Computed values

Calculations on Mo(CH2CHCHCH2)2(CH2CHCHCH) adsorbed on Mo(110) with rev-vdW-DF2 yield a maximum Mo-H bond length within the adsorbate of 2.06 angstrom.